Within r2SCAN meta-GGA, YMgRhAu (space group F-43m) is found to have a ratio of absorption cross-section to particle volume for a small sphere suspended in water at wavelengths of 400 to 700 nm of 31 μm²/μm³ and a ratio of absorption cross-section to particle volume for a small sphere suspended in water at wavelengths of 700 to 1350 nm of 4.2 μm²/μm³.